Computed values

ZrMoCN (P3m1, no. 156) (+3% [0001] uniaxial strain) was studied in PBEsol, where its density of states within about 0.2 eV of the Fermi level equals 0.629 states/eV per atom, its mean Fermi velocity equals 3.382 10⁵ m/s, its energy relative to the unstrained cell equals 10.93 meV/atom and its uniaxial stress, positive in tension equals 11.18 GPa.
MgZn (Pm-3m, no. 221) was studied in r2SCAN, where its theoretical band gap equals 0.00 eV. When MgZn (phase not stated) is measured, the band gap is 0 eV (metallic, no gap).